Within HSE06, Ni4Co4Fe (space group I4/mmm) is found to have a density of electronic states g(E) within roughly 0.2 eV on either side of the Fermi level of 0.245 states/eV per atom, an electron spin polarization in an energy window around EF of -19.72 % and a maximum site-projected spin moment of 3.333 μB.
Within r2SCAN+D3(BJ), the (110) surface of AuNaC2 (space group P4/mmm) (5.3 Å thick film) is found to have a surface formation energy of 0.3 J/m².
A neutral Sb-on-In antisite defect (site 3 of 5) in AlIn5As2Sb4 (space group Pm) (24-atom supercell, referenced to the pure elements) was studied in r2SCAN+D3(BJ)-ATM (remark: doubtful), where its E_f equals 1.8 eV.
Zr at the Nb position in SnNbTi2 (space group P42/mmc) (1/8 substitution) was studied in SOGGA11, where its density of electronic states g(E) within roughly 0.4 eV on either side of the Fermi level equals 1.400 states/eV per atom.
Within r2SCAN, a neutral W-on-Mo antisite defect (next to 8 W) in Mo5W2 (space group I4/mmm) (35-site supercell, μ_W at the W-rich limit) is found to have an E_f of 0.0 eV.
The (110) surface of CuIrHfSc (space group F-43m) (6.8 Å thick film) was studied in r2SCAN+D3(BJ), where its surface formation energy equals 2.0 J/m².
The (110) surface of WTaGe2Si2 (space group P4/mmm) (4.6 Å thick film) was studied in r2SCAN, where its density of electronic states g(E) within roughly 0.2 eV on either side of the Fermi level equals 0.566 states/eV per atom.
The (10-11) surface of Zn2CaP2 (space group P-3m1) (12.3 Å thick film) was studied in LDA, where its conduction band minimum below the vacuum level equals 4.1 eV.